Computed values

InGa2SbAs2 (P3m1) by GGA-PBEsol (remark: doubtful) → G_VRH 30.74 GPa, Hill Young's modulus E_H 78.23 GPa, elastic tensor component C11 102.1 GPa, elastic tensor component C12 37.96 GPa, elastic tensor component C13 30.19 GPa, elastic tensor component C33 114.5 GPa